At the DFT (PBE) level, a (001)-oriented surface of rock-salt YN (17.2 Å thick) shows a surface energy of 0.99 J/m².
According to WC, a (101̄0)-oriented surface of trigonal Hf₂ZrC₃ (No. 164) (8.6 Å thick) (remark: doubtful: it includes the strain energy of another functional's geometry) has a surface energy of 4.20 J/m².
At the PET-OMat-S (machine-learned potential) level, a (100)-oriented surface of tetragonal LaRh₂As₂ (No. 129) (8.7 Å thick) shows a surface energy of 0.88 J/m².
At the rigid-ion Morse (force field) level, the (100) surface of MgZnO2 (Cmmm) (7.9 Å film) shows a surface energy of 2.89 J/m².
At the EAM (force field) level, a (010)-oriented surface of monoclinic ordered W₀.₇₅Mo₀.₂₅ (No. 11) (8.9 Å thick) shows a surface energy of 2.46 J/m².
At the DFT (PBE) level, a (100)-oriented surface of orthorhombic ordered Ga₀.₅Al₀.₅N (No. 31) (9.4 Å thick) (remark: doubtful: it includes the strain energy of another functional's geometry) shows a surface energy of 2.03 J/m².
According to DFT (PBEsol), a (101̄0)-oriented surface of trigonal NaLi₂H₃ (No. 164) (13.1 Å thick) has a surface energy of 0.75 J/m².
At the DFT (PBEsol) level, the (101) surface of Zr2Ir (I4/mcm) (10.6 Å film) shows a surface energy of 1.99 J/m².
According to PW91, the (010) surface of FeB-type HfSi (Pnma) (9.4 Å film) (remark: doubtful: it includes the strain energy of another functional's geometry) has a surface energy of 1.81 J/m².
According to r2SCAN+SOC, the (100) surface of Ni4GeSi (Pmn21) (5.6 Å film) (remark: doubtful: it includes the strain energy of another functional's geometry) has a surface energy of 1.95 J/m².
At the SevenNet-0 (machine-learned potential) level, a (100)-oriented surface of orthorhombic PtNi₂Al₃ (No. 65) (8.3 Å thick) shows a surface energy of 1.02 J/m².
According to DFT-LDA, a (112̄0)-oriented surface of NiAs-type CrSb (6.0 Å thick) has a surface energy of 1.54 J/m².
According to DFT-LDA, the (010) surface of NiSi (Pmmn) (14.6 Å film) (remark: doubtful: it includes the strain energy of another functional's geometry) has a surface energy of 2.00 J/m².
According to MACE-MPA-0 (machine-learned potential), a (001)-oriented surface of orthorhombic TaW₂ (No. 69) (20.4 Å thick) has a surface energy of 3.38 J/m².
At the DFT (PBEsol) level, a (001)-oriented surface of orthorhombic Ni₂Cu₃ (No. 71) (12.7 Å thick) (remark: doubtful: it includes the strain energy of another functional's geometry) shows a surface energy of 3.12 J/m².
According to PET-MAD-S 1.6 (machine-learned potential), a (010)-oriented surface of orthorhombic ordered WSi₁.₅Ge₀.₅ (No. 38) (4.6 Å thick) has a surface energy of 2.08 J/m².
According to MACE-MPA-0 (machine-learned potential), the (010) surface of 2-MnP4 (P-1) (5.4 Å film) has a surface energy of 0.78 J/m².
According to PET-OMAD-S (machine-learned potential), the (11-20) surface of δ-WN (P-6m2) (8.6 Å film) has a surface energy of 1.88 J/m².
At the EAM (force field) level, a (100)-oriented surface of monoclinic NiCu₆ (No. 12) (8.3 Å thick) shows a surface energy of 2.22 J/m².
At the DFT (PBE) level, a (001)-oriented surface of orthorhombic Sr₂CuO₃ (No. 71) (6.3 Å thick) (remark: doubtful: it includes the strain energy of another functional's geometry) shows a surface energy of 0.53 J/m².
At the DFT (PBEsol) level, the (010) surface of Si2GeN4 (P21/m) (5.9 Å film) (remark: doubtful: it includes the strain energy of another functional's geometry) shows a surface energy of 2.56 J/m².
At the PW91 level, a (100)-oriented surface of ferroelectric orthorhombic HfO₂ (7.9 Å thick) (remark: doubtful: it includes the strain energy of another functional's geometry) shows a surface energy of 1.30 J/m².
At the MEAM (force field) level, a (001)-oriented surface of B20 PtAl (9.8 Å thick) shows a surface energy of 1.40 J/m².
According to DFT-LDA, a (112̄0)-oriented surface of ferroelectric LiNbO₃ (No. 161) (10.1 Å thick) has a surface energy of 1.36 J/m².